Calculated properties

Within r²SCAN+rVV10, tetragonal MgCdSe2 (magnesium cadmium selenide) (P-4m2, tetragonal) is found to have a magnetic moment of 0.0 μ_B/atom.
Within HSE06, CoTeO3 (Pnma) is found to have a magnetic moment of 0.0 μ_B/atom.
orthorhombic ClORb3 (Pnma, orthorhombic) was studied in r²SCAN+rVV10, where its magnetic moment equals 0.0 μ_B/atom.
Within r²SCAN+rVV10, monoclinic Br2ClCr (C2/m, monoclinic) (remark: the magnetic order is undecided) is found to have a magnetic moment of 0.8 μ_B/atom.
monoclinic Ag2Nb4O11 (silver niobium oxide) (Cc, monoclinic) was studied in HSE06, where its magnetic moment equals 0.0 μ_B/atom.
monoclinic Ca2Ga2GeO7 (P2_1, monoclinic) was studied in HSE06, where its magnetic moment equals 0.0 μ_B/atom.
Within r²SCANh, monoclinic Ge16MgO48Sr15 (Cm, monoclinic) is found to have a magnetic moment of 0.0 μ_B/atom.
Within r2SCAN, tetragonal Sc2Ru intermetallic (I4/mmm, tetragonal) is found to have a magnetic moment of 0.0 μ_B/atom.
cubic titanium phosphide (F-43m, cubic) was studied in r2SCAN, where its magnetic moment equals 0.0 μ_B/atom.
LaCu11Al (C2/m) was studied in r2SCAN, where its magnetic moment equals 0.0 μ_B/atom.
Within r2SCAN, monoclinic Al2Ga2O8Si (C2/m, monoclinic) is found to have a magnetic moment of 0.0 μ_B/atom.
Within r2SCAN, tetragonal ScFe4Al8 intermetallic (I4/mmm, tetragonal) is found to have a magnetic moment of 0.5 μ_B/atom.
tetragonal Ca4Al2N (calcium aluminum nitride) (I4_1/amd, tetragonal) was studied in r2SCAN, where its magnetic moment equals 0.0 μ_B/atom.
ZnGeTeO6 (P42nm) was studied in HSE06, where its magnetic moment equals 0.0 μ_B/atom.
Within r2SCAN, orthorhombic TiRh2 intermetallic (Cmmm, orthorhombic) is found to have a magnetic moment of 0.0 μ_B/atom.
trigonal thallium(I) selenide (P-3m1, trigonal) was studied in rev-vdW-DF2, where its magnetic moment equals 0.0 μ_B/atom.
triclinic Ce4F24LiNa4Rb7 (P1, triclinic) was studied in r²SCAN+U (remark: the magnetic order is undecided), where its magnetic moment equals 0.1 μ_B/atom.
Within r²SCAN+rVV10, trigonal NaCuMnTe2 (sodium copper manganese telluride) (P3m1, trigonal) is found to have a magnetic moment of 0.0 μ_B/atom.
Within r²SCAN+rVV10, tetragonal BiCa5Ge2 (I4/mcm, tetragonal) (remark: the magnetic order is undecided) is found to have a magnetic moment of 0.1 μ_B/atom.
tetragonal Er2NpO6 (erbium neptunium oxide) (P4_2/mnm, tetragonal) was studied in r²SCAN+U (remark: 4f moments left out; the magnetic order is undecided), where its magnetic moment equals 0.0 μ_B/atom.
rhombohedral F4SeTb2 (R-3m, rhombohedral) was studied in r2SCAN (remark: 4f moments left out), where its magnetic moment equals 0.0 μ_B/atom.
hexagonal N2Sc3Si (P6_3/mmc, hexagonal) was studied in PBEsol, where its magnetic moment equals 0.0 μ_B/atom.
tetragonal Ca2CdZnS4 (calcium cadmium zinc sulfide) (I-42m, tetragonal) was studied in r2SCAN, where its magnetic moment equals 0.0 μ_B/atom.
Within r2SCAN, triclinic O5STe (P-1, triclinic) is found to have a magnetic moment of 0.0 μ_B/atom.